Simulation summary

bixbyite indium(III) oxide (No. 206), substitutional Ru impurity at the In site (Ru_{In}), charge +1, spin 1, on the In site with 6 O at a mean 2.18 Å, about Ci symmetry by DD-PBE0 on HSE06 geometries → net spin on all the In atoms 0.04 electrons, net spin on all the O atoms 0.34 electrons, net spin on all the Ru atoms 1.62 electrons